Computed values

formula  symmetry  method  result
thallium tungsten oxide Tl4WO5  I4/m, no. 87  r2SCAN meta-GGA  distance between the nearest tungsten and oxygen atoms 1.92 Å; distance between the nearest thallium and oxygen atoms 2.54 Å
Sr-Y-Sn compound Sr3YSn12  P4/mmm, no. 123  r2SCAN meta-GGA  nearest-neighbour Sn–Sn distance 3.32 Å; distance between the nearest yttrium and tin atoms 3.32 Å; distance between the nearest strontium and tin atoms 3.40 Å
Ca-Mg-Al compound Ca2MgAl  P4/mmm, no. 123  r2SCAN meta-GGA  distance between the nearest calcium and aluminum atoms 3.24 Å; distance between the nearest calcium and magnesium atoms 3.41 Å
calcium iron phosphide Ca2Fe12P7  Pm, no. 6  r2SCAN meta-GGA  distance between the nearest iron and phosphorus atoms 2.20 Å; distance between the nearest calcium and phosphorus atoms 2.80 Å
Ag2PtI5  Cm  r²SCAN+rVV10  distance between the nearest platinum and iodine atoms 2.66 Å; distance between the nearest silver and iodine atoms 2.88 Å
sodium phosphide NaP5  Pnma, no. 62  r2SCAN meta-GGA  nearest-neighbour P–P distance 2.16 Å; distance between the nearest sodium and phosphorus atoms 2.85 Å
Y3RhC4  Immm  r2SCAN meta-GGA  nearest-neighbour C–C distance 1.44 Å; distance between the nearest rhodium and carbon atoms 2.28 Å; distance between the nearest yttrium and carbon atoms 2.55 Å
AuRb5O2S  P4/mmm, no. 123  r²SCAN+rVV10  distance between the nearest gold and oxygen atoms 2.00 Å; distance between the nearest rubidium and oxygen atoms 2.65 Å; distance between the nearest rubidium and sulfur atoms 3.57 Å
Er-Au-Sn compound Er2Au2Sn  P4_2/mnm, no. 136  r2SCAN meta-GGA  nearest-neighbour Au–Au distance 2.83 Å; distance between the nearest erbium and gold atoms 2.89 Å; distance between the nearest gold and tin atoms 3.07 Å
Ni4CuLa5Sr5O20  P1, no. 1  r²SCAN+U  distance between the nearest nickel and oxygen atoms 1.88 Å; distance between the nearest copper and oxygen atoms 1.92 Å; distance between the nearest lanthanum and oxygen atoms 2.37 Å; distance between the nearest strontium and oxygen atoms 2.45 Å
Y-Sn compound YSn  Cmcm, no. 63  r2SCAN meta-GGA  nearest-neighbour Sn–Sn distance 3.02 Å; distance between the nearest yttrium and tin atoms 3.11 Å
calcium aluminum phosphide Ca3Al2P4  Pnnm, no. 58  r2SCAN meta-GGA  distance between the nearest aluminum and phosphorus atoms 2.36 Å; distance between the nearest calcium and phosphorus atoms 2.84 Å
C5H6CdCl3N3O2  C2/c, no. 15  r²SCAN+rVV10  distance between the nearest cadmium and chlorine atoms 2.50 Å
barium copper gold phosphide Ba2CuAuP2  P-6m2, no. 187  r²SCAN+rVV10  distance between the nearest gold and phosphorus atoms 2.48 Å; distance between the nearest copper and phosphorus atoms 2.48 Å; distance between the nearest barium and copper atoms 3.34 Å
Sc10C3Sb4  I4/mmm, no. 139  r2SCAN meta-GGA  distance between the nearest scandium and carbon atoms 2.24 Å; distance between the nearest scandium and antimony atoms 2.99 Å
Ba-Rh-Bi compound Ba4RhBi  C2/c, no. 15  r2SCAN meta-GGA  distance between the nearest barium and rhodium atoms 3.16 Å; distance between the nearest barium and bismuth atoms 3.57 Å